κ-aluminum(III) oxide / DFT-PBE (remark: doubtful) / harmonic mean of the directional hole effective masses: 5.545 m_e
monoclinic Pb₃ZrSn₂O₉ [Cm, no. 8] / DFT (r2SCAN) (remark: doubtful) / harmonic mean of the directional hole effective masses: 0.987 m_e